DFT results

Task: estimate the r²SCAN+rVV10 result for UNiBeTe (No. 11).
Answer: net magnetic moment μ 0.00 Bohr magnetons per atom

Task: estimate the DFT (PBE) result for LiBH$_4$ phase III.
Answer: net magnetic moment μ 0.00 Bohr magnetons per atom

Task: estimate the r²SCAN+U result for Ni$_2$GaOF$_5$ (No. 29).
Answer: net magnetic moment μ 0.00 Bohr magnetons per atom

Task: estimate the r²SCAN+D4 result for C3H3S2Cl (Cmcm).
Answer: net magnetic moment μ 0.00 Bohr magnetons per atom

Q: What does r2SCAN meta-GGA give for CsBiO$_2$ (No. 14)?
A: The net magnetic moment μ is 0.00 Bohr magnetons per atom.

Q: What does r2SCAN meta-GGA give for AgSnSe$_2$ (No. 166)?
A: The net magnetic moment μ is 0.00 Bohr magnetons per atom.

Q: What does r²SCAN+rVV10 give for chalcopyrite LiInSe$_2$?
A: The net magnetic moment μ is 0.00 Bohr magnetons per atom.

Task: estimate the r2SCAN meta-GGA result for K$_2$(BF$_4$)Cl (No. 115).
Answer: net magnetic moment μ 0.00 Bohr magnetons per atom

Task: estimate the r2SCAN meta-GGA result for NdCuSb$_2$ (No. 129) (remark: 4f moments left out).
Answer: net magnetic moment μ 0.00 Bohr magnetons per atom

Task: estimate the HSE06 hybrid DFT result for Rh2O3(II)-type Fe$_2$O$_3$.
Answer: net magnetic moment μ 0.00 Bohr magnetons per atom
When Fe2O3 (γ (maghemite)) is measured, the saturation moment per atom is 0.478 μB.

Task: estimate the r2SCAN meta-GGA result for KBa3CuO4 (I4mm).
Answer: net magnetic moment μ 0.00 Bohr magnetons per atom

Task: estimate the r²SCAN+rVV10 result for Rb$_3$Th$_2$Cl$_9$ (No. 167).
Answer: net magnetic moment μ 0.00 Bohr magnetons per atom